According to r²SCAN+rVV10, the band of the O-H stretch of OH bonded to Si (one mode per cell) at the reacting site before the step Y-O-H* + HfCl4 → Y-O-HfCl3* + HCl (earlier: YCp3 binds at O-H and loses Cp as CpH, then H2O replaces the grafted group's Cp with OH, releasing CpH (twice)) on hydroxylated (101) face of α-cristobalite SiO₂ with 4.9 OH nm⁻² present as single silanols (lateral cell size 1.6 nm²) (remark: not checked against measurements; one OH had gained or lost an atom beforehand, which the equation doesn't show; noisy force constants) has an IIR per cell (E ⊥ surface) of 8.1 km/mol.